First-principles data

We ran r²SCAN+rVV10 on PCl$_{3}$ adsorbate on a hydroxylated TiO$_{2}$(001) anatase surface with a terminal OH coverage of 4.7 per nm² (undissociated, 0.78 molecules/nm²) (remark: not checked against measurements; the real surface's reconstruction is left out) and found that its E$_{slab}$+ads − E$_{slab}$ − E$_{ads}$,free is -0.54 eV.
When SiHF$_{3}$ adsorbate on PtSi(011) with Si termination, indexed with axes b < a < c is calculated with rev-vdW-DF2 (remark: this method missed its lab check), the chemisorption or physisorption energy (negative if bound) is -0.22 eV and the ΔE$_{f}$ (vs. HF(g), SiH$_{4}$(g), H$_{2}$(g)) is -4.13 eV.